## B6As (space group R-3m)
r²SCAN results
calculated band gap: 2.88 eV
observed: band gap = 3.2 eV

## Pt5ZnAl2 (space group Pbam, #55)
r²SCAN results
calculated band gap: 0.00 eV

## cyanogen (space group Pbca, #61)
HSE results
calculated band gap: 5.91 eV

## RbLaO2 (space group R-3m, #166)
r²SCAN results
calculated band gap: 3.87 eV

## CdZn2Te3 (space group Cc, #9)
HSE results
calculated band gap: 1.94 eV

## Ruddlesden-Popper SrLa2Al2O7 (space group I4/mmm, #139)
HSE results
calculated band gap: 4.38 eV

## AgZn2AlS4 (space group I-42m, #121)
DD-RSH-CAM with spin-orbit coupling results
calculated band gap: 3.80 eV

## Ba3CdGa (space group Cmcm)
r2SCAN+rVV10 results
calculated band gap: 0.00 eV

## CuHgInTe3 (space group Cm, #8)
HSE results
calculated band gap: 0.53 eV

## LiBa4B3N6 (space group Im-3m)
G0W0 with spin-orbit coupling results
calculated band gap: 3.76 eV

## Y3Pt4Si4 (space group Immm, #71)
r²SCAN results
calculated band gap: 0.00 eV

## La2BiMn6Rh7O24 (space group R-3, #148)
HSE results
calculated band gap: 2.11 eV